First-principles data

compound	symmetry	system	functional	remark	maximum zone-center phonon frequency (no LO-TO splitting) [cm⁻¹]
InAlAs2	No. 156	-2% (11-20) biaxial strain	PET-OMAD-S (machine-learned potential)	without LO-TO splitting	349
Pb2SnHgTe4	P2/m	-	MACE-MPA-0 (machine-learned potential)	without LO-TO splitting	101
SnGe2SSe2	No. 156	-	PET-MAD-S 1.6 (machine-learned potential)	doubtful: it relaxed to a cell whose proportions differ from the given one's by over 8%; without LO-TO splitting	269
Ba2SrCaTe4	No. 10	-	N12	without LO-TO splitting	158
NbFe2Pd8	No. 12	-	PET-OMat-S (machine-learned potential)	without LO-TO splitting	206
BaCaSn2O6	No. 123	-	rigid-ion Morse (force field)	without LO-TO splitting	790
PdRuSi2	No. 99	-	DFT-LDA	without LO-TO splitting	378
Ba2AlO4	No. 139	-	SevenNet-l3i5 (machine-learned potential)	without LO-TO splitting	504
Sc5SeS4	No. 71	-	PET-OMAD-S (machine-learned potential)	without LO-TO splitting	333
C3H3IN2O3	No. 11	pressure: 3 GPa	MACE-MPA-0+D3(BJ) (machine-learned potential)	without LO-TO splitting	3076
Cd3SbI3	No. 6	-	DFT (PBEsol)	without LO-TO splitting	200
MgCdHfO4	No. 74	-	MACE-MPA-0 (machine-learned potential)	without LO-TO splitting	660
Ir4N	No. 221	-	DFT (PBEsol)	without LO-TO splitting	252
Cd3PCl3	No. 6	-	PET-OMat-S (machine-learned potential)	without LO-TO splitting	336
Sc2GeTe4	No. 227	-	DFT (PBEsol)	without LO-TO splitting	234
W3Mo3Ni2	P4mm	-	DFT (PBEsol)	without LO-TO splitting	257
TaV2Mo3	No. 139	-	DFT (PBEsol)	without LO-TO splitting	301
Zr2V2Ge3	C2/m	-	PET-OMAD-S (machine-learned potential)	without LO-TO splitting	316
C8H28F6N2O4V2	P-1	at 0.5 GPa	r2SCAN+D3(BJ)	without LO-TO splitting	3349
UNiGa5	No. 123	-	PET-OMat-S (machine-learned potential)	not the ground state; without LO-TO splitting	229
Mn2Rh3P	No. 164	-	PET-OMat-S (machine-learned potential)	without LO-TO splitting	251
CsNa2Bi	No. 160	-	SevenNet-0 (machine-learned potential)	without LO-TO splitting	151
Ni2CuAl3	P3m1	-	DFT (PBEsol)	without LO-TO splitting	365
Pb2ZrSnO6	No. 25	-	DFT (PBEsol)	without LO-TO splitting	752
CdMgSeTe	No. 160	-	DFT-LDA	without LO-TO splitting	269
Ta3NbW2Pt2	No. 25	-	MACE-MPA-0 (machine-learned potential)	without LO-TO splitting	178
Mg2Hg2S3Te	R3m	-	MACE-MPA-0+D3(BJ) (machine-learned potential)	without LO-TO splitting	341
XeF4	No. 87	pressure: 4 GPa	rVV10	without LO-TO splitting	499
Al5N2PAs2	Imm2	-	PET-MAD-S 1.6 (machine-learned potential)	without LO-TO splitting	653
AgCa2GaTe4	No. 121	-	SevenNet-0 (machine-learned potential)	without LO-TO splitting	191
Ni7Al2	No. 164	-	EAM (force field)	without LO-TO splitting	314
Ca2Pd3AgGa4	No. 115	-	PET-OMAD-S (machine-learned potential)	without LO-TO splitting	230